Computed values

elementary step CH3N(CH)NH2* + * → CH3NCH* + NH2* on Ru(0001) by optB88-vdW//rev-vdW-DF2 (remark: the same calculation in rev-vdW-DF2 missed its lab check) => barrier height from the adsorbed reactant to the transition state 0.17 eV
surface reaction BHBr2_ads → BBr2_ads + H_ads on single-crystal Mo(110) by r²SCAN+rVV10//rev-vdW-DF2 (remark: the same calculation in rev-vdW-DF2 missed its lab check; only an estimate, as no saddle converged; a reactant or product has no intact minimum; further bonds break past the saddle) => barrier height from the adsorbed reactant to the transition state 0.53 eV, apparent activation energy relative to the gas-phase reactant -2.51 eV